Calculated properties

At the HSE06 on r²SCAN geometries level, a Zn atom (bonded to 4 O; 2.22 Å from the defect) at interstitial H (charge -1; as a hydroxyl; nearest metals Zn at 2.2 Å, Zn at 2.4 Å, Ga at 2.5 Å, Ga at 3.0 Å and Ga at 3.0 Å) in amorphous oxide of Ga and Zn in the atomic ratio 1:1 (remark: such values missed their lab check; a learned potential made the glass; metals trap two of the electrons; includes a lasting rearrangement of the glass) shows an electric quadrupole interaction constant C_Q(⁶⁷Zn) of 38.7 MHz.

At the r2SCAN level, antipolar orthorhombic (Pbca) ZrO2 (clamped to the polar phase's (101) plane at -1% biaxial strain, in its own lowest orientation) (remark: not checked against measurements) shows a pseudocubic lattice parameter, shortest axis of 5.021 angstrom, an intermediate edge length of the pseudocubic cell of 5.090 angstrom and a pseudocubic long-axis length of 5.264 angstrom.

According to r²SCAN+rVV10, the band of the C-H stretch of CH bonded to two C and Ru (4 modes per cell) at the reacting site before the step O-H* + O-Ru(EtCp)* → (O)2Ru* + EtCpH (earlier: Ru(EtCp)(dmpd) binds at O-H and loses dmpd as Hdmpd; dmpd = 2,4-dimethylpentadienyl) on amorphous SiO2 surface carrying 4.1 × 10¹⁴ OH/cm² (simulation cell of 1.5 nm²) (remark: one small patch, and a learned potential made the glass) has an average length of the stretching bonds of 1.081 angstrom and a Cartesian spring constant between the bonded atoms along the internuclear axis of 33.6 eV/Å².

According to rev-vdW-DF2, CH3CHOH* on CH2CHCH2-precovered Rh(111), 3.0 CH2CHCH2 nm⁻² (A = 1.01 nm²) has a shortest adsorbate-to-substrate C–Rh bond distance of 2.11 angstrom, a length of the longest C-H bond within the adsorbed species of 1.12 angstrom, a d(C–C) in the adsorbate of 1.51 angstrom, an intra-adsorbate C–O bond length of 1.41 angstrom and an intra-adsorbate O–H bond length of 0.99 angstrom.

According to DD-PBE0, amorphous indium antimony oxide (In:Sb = 5:1 in atomic ratio) with interstitial hydrogen (mean across sites) (remark: a learned potential made the glass; not checked against measurements; in r2SCAN it would probably ionise first at some sites) has a minimum single-hop migration barrier of H among metal sites, q = -1 of 0.56 eV.

At the harmonic transition-state theory on optB88-vdW//rev-vdW-DF2 level, *MoF5 → *MoF4 + *F on Mo(110) predosed with fluorine to 10.7 atoms nm⁻² (A = 1.12 nm²) (remark: the same calculation in rev-vdW-DF2 missed its lab check on clean surfaces' barriers; the layer rearranges into a higher form than its reference, and a lower one may exist; an adsorbed state may be short-lived; it may split as it lands; the layer has a lower arrangement that the search missed; may be too fast, as any rise to the separated fragments isn't counted) shows a log10(k_f/s⁻¹) at 200 °C of 10.7, a log10(k_f/s⁻¹) at 300 °C of 11.0 and a log10(k_f/s⁻¹) at 400 °C of 11.2.

At the LAK on r²SCAN geometries level, an In atom (bonded to 6 O at 2.14 to 2.26 Å) in amorphous oxide of In and Zn in the atomic ratio 2:1 (non-defective cell, melt-quench realization 3) (remark: such values missed their lab check, which had only other elements; a learned potential made the glass) shows a C_Q(¹¹⁵In) of 148 MHz.

At the HSE06 (partly with r²SCAN force constants) + T-matrix and Boltzmann transport level, substitutional Te in Ge (charge state +1, 1 unpaired electron, free-carrier scattering neglected, defect concentration 1 × 10²⁰ cm⁻³) (remark: the same calculation in r2SCAN missed its lab check on dopants that give free carriers; leaves out scattering by the defect's spin or reorientation; from a small supercell, whose images affect the defect strongly) shows a lattice thermal conductivity (LTC) at T = 200 K of 56.1 W/m-K, a lattice thermal conductivity (LTC) at T = 400 K of 31.7 W/m-K and a lattice thermal conductivity (LTC) at T = 600 K of 22.3 W/m-K.

At the rev-vdW-DF2 level, the reaction cyclo[CH2CH2CH2CHCH2CH2CHCH]* → cod* + H* on Ir(100) (cod: 1,5-cyclooctadiene) (remark: not checked against measurements) shows a surface reaction energy ΔE, each adsorbate in its own cell of -0.56 eV.

At the harmonic transition-state theory on r²SCAN+rVV10//rev-vdW-DF2 level, the dissociation of adsorbed CH3CHCHC(CH3)O into adsorbed CH3CCHC(CH3)O and H on the Co/Si-terminated CoSi2(110) surface (remark: the same calculation in rev-vdW-DF2 missed its lab check on barriers) shows a log10(k_f/s⁻¹) at 200 °C of 5.3, a log10(k_f/s⁻¹) at 300 °C of 6.7, a log10(k_f/s⁻¹) at 400 °C of 7.7, a base-10 logarithm of the per-site reverse rate constant in s⁻¹ at 300 °C and unit coverages of 4.9 and a log10 of the reactive sticking coefficient at 300 °C of 0.0.

At the r²SCAN with semicore states level, an O atom (bonded to 1 In and 2 Ga at 1.88 to 2.07 Å) in amorphous In-Ga oxide (In:Ga = 1:5) (defect-free, quenched sample 5) (remark: such values missed their lab check; a learned potential made the glass) shows an oxygen-17 quadrupolar coupling C_Q of 5.32 MHz.

At the DD-r²SCAN level, Ga-site Si adjacent to a Ga vacancy in Ga1 N1 (most favourable atomic arrangement for each defect charge) (remark: the spin is unsure; not checked against measurements) shows a minimum principal component of the elastic dipole tensor for q = 0 (positive = expansive) of -5.3 eV, a second-largest principal component of the elastic dipole tensor for charge state 0 (positive if the defect expands the lattice) of -4.3 eV and a highest principal component of the elastic dipole tensor, P_max (charge state 0, positive for expansion of the host) of -0.3 eV.

According to HSE06 on r²SCAN geometries, Al substituting for In at the P core of a 30° Shockley partial in In1 P1 (space group F-43m) (Burgers vector 1/6⟨112⟩, line along ⟨110⟩, glide plane (111), core structure: glide set, with its core atoms paired along the line, one defect per 16.7 Å of line) (remark: the same calculation in r2SCAN missed its lab check in Si) has a segregation energy to the dislocation with E_F at VBM + 0.55 eV, sign chosen so that positive means attraction of 0.15 eV and a segregation energy to the dislocation with E_F at VBM + 1.29 eV, sign chosen so that positive means attraction of 0.15 eV.

At the r2SCAN level, an O vacancy with 2 N in place of 2 O beside it near the interface of amorphous Al2O3 on amorphous SiO2 (0.6 Å into the amorphous Al2O3 from interface 1) (remark: one site in one model; one charge is only metastable; the glass itself may hold the carrier; a nearby site is lower; a lower state of another sort isn't counted; includes a wider rearrangement of the stack; the same calculation in HSE06 missed its lab check) shows an ε(+1/0) − E_VBM, a-Al2O3 of -0.14 eV.

At the r2SCAN level, O-site N adjacent to a Si-on-Hf antisite in Hf1 O4 Si1 (space group I41/amd) (charge state +3) shows a Bader atomic charge at a single O site (distance to defect centre: 2.7 Å) of -1.55 e, a Bader atomic charge at a single O site (distance to defect centre: 2.9 Å) of -1.59 e, a Bader atomic charge at a single Si site (distance to defect centre: 3.1 Å) of 3.17 e, a Bader atomic charge at a single Hf site (distance to defect centre: 3.1 Å) of 2.73 e, a Bader atomic charge at a single O site (distance to defect centre: 3.3 Å) of -1.48 e and an O Bader charge averaged over 2 atoms located 3.7 Å from the center of the defect of -1.47 e.

According to r²SCAN+rVV10, isolated Cs atom on substrate-free 1T-PtS2 single layer with a cross-layer S vacancy pair on nearest-neighbour top and bottom sites (remark: not checked against measurements; the empty opening is metastable) has an energy barrier for passing through the monolayer from the landing site of 4.84 eV.

At the DD-RSH-CAM level, Sb-site Sr in orthorhombic Sb2Se3 (space group Pnma) (4c Wyckoff site, 6 Se neighbors, mean distance 2.95 Å) shows a nearest-neighbor Sr-Se distance (charge state +1) of 3.05 angstrom, a Sr dopant offset from the lattice site at q = +1 of 0.72 angstrom, a nearest-neighbor Sr-Se distance (charge state -1) of 3.07 angstrom and a Sr dopant offset from the lattice site at q = -1 of 0.44 angstrom.

According to HISS, an O vacancy near the amorphous-Al2O3/bixbyite-In2O3(001) interface (0.1 Å into the bixbyite In2O3 from interface 2, at a site bonded to 1 Al + 2 In) (remark: one site in one model; the same calculation in HSE06 missed its lab check) has a +2/0 transition level above the VBM of bixbyite In2O3 of 3.29 eV.

At the r²SCAN-D4//ωB97X-D3(BJ) level, the bimolecular gas-phase addition step H2S + RuOF4 → Ru(OH)(SH)F4 (remark: not checked against measurements; spin-contaminated; a far lower saddle may exist) shows a ΔH‡ (298 K, singlet path, vs. separated reactants) of 77.0 kJ mol⁻¹.

At the PBEsol on HSE06 geometries level, Mg-site Os in Mg1 O1 (charge +3, spin 3/2, about Oh symmetry, nucleus: Os with 6 O at 1.96 to 1.97 Å, part of the defect and with the most spin) (remark: transition-metal guests' couplings missed their lab check; much of the isotropic part may be the PAW potential's error; the PAW potential made test molecules' isotropic parts too large; the orbital term is left out, and may be large; the isotropic part lacks core polarization) shows a ¹⁸⁹Os HFC constant a_iso of -208 MHz.

According to HSE06 + one-dimensional multiphonon theory, Mg on Si's site next to a vacancy of Si in 4H-SiC (space group P63mc) (on the hexagonal site of Si and the quasi-cubic site of Si, net spin 2 μB at charge -2 and 3 μB at charge -3) (remark: the same atoms are lower as another defect; the spin is unsure; may be a broken-symmetry spin state; the pair isn't bound at some charges; other routes probably dominate; such values missed their lab check badly, and real capture can be far faster) has a direct nonradiative multiphonon electron capture cross section at T = 300 K, initial charge state -2 of 2.1e-23 cm², a direct nonradiative multiphonon electron capture cross section at T = 150 K, initial charge state -2 of 1.2e-24 cm², a direct nonradiative multiphonon electron capture cross section at T = 450 K, initial charge state -2 of 1.2e-22 cm², a direct multiphonon rate coefficient for electron capture at T = 300 K into the defect with initial charge q = -2 of 4.1e-16 cm³/s and a local Arrhenius activation energy of the electron-capture cross-section σ_n at about 300 K, trap charge -2 before capture of 0.11 eV.

At the DD-r²SCAN level, Bi on Y's site in cubic Y2O3 (space group Ia-3) (on the Y site with 6 O neighbours at a mean 2.28 Å, net spin 0 μB at charge +2 and 1 μB at charge +1) (remark: one charge is never the lowest (negative U); from an extrapolated curve; such barriers missed their lab check, and real ones can be far lower) shows a ΔE_b for electron capture, q = +2 (classical, from potential energy curves along the configuration coordinate) of 1.56 eV.

At the HISS level, Ga-site Sn adjacent to In-site W in Ga1 In1 O4 Zn1 (space group P2/m) (cation-ordered structure, In site coordinated by 6 O, average distance 2.19 Å, total magnetic moment 1 μB for q = +3 and 2 μB for q = +2) (remark: the same atoms are lower as another defect; the pair isn't bound at some charges) shows a mass-weighted displacement ΔQ between charge states +3 and +2 of 2.71 amu^½ Å and a maximum ionic displacement between the +3 and +2 charge states of 0.13 angstrom.

According to r2SCAN, a Ga atom (neighbours O at 1.92, 1.96, 1.98 and 2.01 Å; nearest metal Ga at 2.91 Å; 2.07 Å from the defect) with the most spin in its sphere at an O vacancy holding one H (charge 0; as H on metal; the missing O was bonded to 2 Ga; nearest metals Ga at 1.7 Å, Ga at 2.1 Å, Ga at 2.7 Å, Zn at 2.8 Å and Zn at 3.1 Å) in In-Ga-Zn oxide (amorphous, 1:4:1 metal atomic ratio) (remark: not checked against measurements; a learned potential made the glass; it may ionize in a larger cell; this method's Ga and In couplings were 30 to 70% too small in two measured radicals; the isotropic part lacks core polarization; this form is never the stable one in HSE06) has a ⁶⁹Ga Fermi-contact hyperfine constant of 1523 MHz, a ⁶⁹Ga hyperfine tensor eigenvalue closest to zero of 1471 MHz, a principal ⁶⁹Ga HFCC (middle in magnitude) of 1473 MHz and a largest-magnitude ⁶⁹Ga A-tensor principal component of 1624 MHz.

At the DD-PBE0 on HSE06 geometries level, N-site C adjacent to Al-site Ca in Al1 N1 (charge -1, spin 1/2, about C3v symmetry, nucleus: Al with 4 N at 1.87 to 1.89 Å, 4.16 Å from the atom with the most spin, mean of 6 alike) (remark: the sign means little, as η is near 1) shows a quadrupole coupling constant C_Q(²⁷Al) of 1.45 MHz.

At the LAK on r²SCAN geometries level, an O atom (bonded to 2 In and 2 Zn; 2.91 Å from the defect) at interstitial H (charge -1; as H on metal; nearest metals Zn at 1.7 Å, Zn at 1.7 Å, Zn at 2.1 Å, In at 3.4 Å and Zn at 3.5 Å) in amorphous oxide of In and Zn in the atomic ratio 1:1 (remark: such values missed their lab check; a learned potential made the glass; usually not the lowest form at this charge; includes a lasting rearrangement of the glass; the sign means little, as η is near 1) shows an oxygen-17 quadrupolar coupling C_Q of -2.30 MHz.

According to PBEsol, interphase-boundary diffusion of Al along the coincidence-matched Cu(111)/Ru(0001) interface (CSL-type match of 13:12 surface cells, in-plane rotation 16.1°, Ru strain -2.7% and -2.7%) (remark: the same calculation in r2SCAN missed its lab check; an idealized interface) has an excess energy of Al on a substitutional site over the most favorable Al configuration there of 0.00 eV, a relative energy of the substitutional Al–vacancy pair on Cu sites, referenced to the most stable Al state there of 0.83 eV and an excess energy of interstitial or interstitialcy Al over the most favorable Al state there of 2.12 eV.

At the rev-vdW-DF2//r²SCAN+rVV10 level, ZrCl4 on clean amorphous HfO2 (molecularly adsorbed at 0.84 per nm²) (remark: not checked against measurements; partly dissociated, with a bond stretched by over 18%; one small patch, and a learned potential made the glass; at best metastable, as a reacted form is lower in r2SCAN+rVV10) shows an adsorbate binding energy E_b (more negative = stronger binding) of -3.18 eV.

According to r2SCAN, an O atom (bonded to 4 Zn; 3.00 Å from the defect) at an O vacancy (charge 0; the missing O was bonded to 1 Ga and 2 Zn; nearest metals Ga at 1.5 Å, Zn at 1.5 Å, Zn at 1.8 Å, Ga at 3.1 Å and Zn at 3.2 Å) in amorphous oxide of Ga and Zn in the atomic ratio 1:5 (remark: not checked against measurements; a learned potential made the glass; with the core hole its sign may differ) has an initial-state O 1s core-level binding energy shift relative to the O average in the defect-free film of -0.05 eV and an initial-state ΔBE(O 1s) vs. the same atom without the defect of 0.07 eV.

According to r2SCAN, Cu on Zn's site in zinc-blende ZnS (space group F-43m) (net spin 1 μB at charge 0 and 0 μB at charge -1) (remark: from an extrapolated curve; such barriers missed their lab check, and real ones can be far lower) has a classical barrier for hole capture at charge state -1 (configuration-coordinate diagram) of 0.43 eV.

At the HSE06 level, W on Zn's site with added H near the interface of amorphous Al2O3 on amorphous InGaZn4O7 (0.0 Å into the amorphous Al2O3 from interface 1) (remark: one site in one model; the passivant doesn't stay bonded at the defect; its depth differs with its charge; not checked against measurements) shows an energy change on passivation, atoms exchanged with H2 molecules, Fermi level at midgap of amorphous InGaZn4O7 (negative if exothermic) of -0.99 eV.

According to binary-encounter-Bethe (BEB) theory on Hartree-Fock orbitals with an ωB97M-V threshold, gaseous InMe2(NH2) (name: amidodimethylindium) (remark: not checked against measurements) has an electron-impact ionisation rate coefficient for Maxwellian electrons at kT = 2 eV of 4.3e-16 m³/s, an electron-impact ionisation rate coefficient for Maxwellian electrons at kT = 3 eV of 3.1e-15 m³/s and an electron-impact ionisation rate coefficient for Maxwellian electrons at kT = 5 eV of 1.8e-14 m³/s.